DFT results

At the r2SCAN meta-GGA level, SnIn₂Pt₃Y₃ (Amm2) shows an In 5p PDOS per atom integrated over occupied states of 2.3, a band center ε_5p − EF of occupied In states of -2.70 eV, a Sn 5s PDOS per atom integrated over occupied states of 1.3, a band center ε_5s − EF of occupied Sn states of -7.95 eV, a Sn 5p PDOS per atom integrated over occupied states of 2.9 and a band center ε_5p − EF of occupied Sn states of -3.12 eV.
At the r2SCAN meta-GGA level, YMgCu2Ge2 (P-3m1) shows an Y 4d PDOS per atom integrated over occupied states of 2.2, a band center ε_4d − EF of occupied Y states of -2.51 eV, a Cu 3d PDOS per atom integrated over occupied states of 9.7, a band center ε_3d − EF of occupied Cu states of -3.42 eV, a Ge 4s PDOS per atom integrated over occupied states of 1.5 and a band center ε_4s − EF of occupied Ge states of -8.96 eV.
At the r²SCAN+rVV10 level, C14H14F2N2NiO10S2 (P-1) shows a F 2p PDOS per atom integrated over occupied states of 5.2 and a mean energy of the filled fluorine 2p states measured from the valence band edge of -6.11 eV.
According to r²SCAN+U, Li4Nb3V3Sb2O16 (Cm) has a Sb 5p PDOS per atom integrated over occupied states of 1.4, a mean energy of the filled antimony 5p states measured from the valence band edge of -5.70 eV, an O 2p PDOS per atom integrated over occupied states of 5.0 and a mean energy of the filled oxygen 2p states measured from the valence band edge of -4.77 eV.